Computed values

r²SCAN run on Ti4C3N in Pm-3m finished: electron-phonon coupling strength λ = 0.356, electron MFP at 300 K = 9.960 nm